First-principles data

Q: What does rev-vdW-DF2 give for an isolated sheet of BiSbSeTe<sub>2</sub> (space group No. 10) (thickness of 2 layers) (remark: doubtful: the k-mesh, or the interpolation on it, may be too coarse)?
A: The cleavage energy E<sub>cl</sub> is 0.28 J/m^2.

Q: What does PBE give for a (001) film of Ag (about 10 Å thick, with Au for the outermost Ag)?
A: The average DOS within approximately ±0.2 eV of the Fermi level is 0.278 states/eV per atom.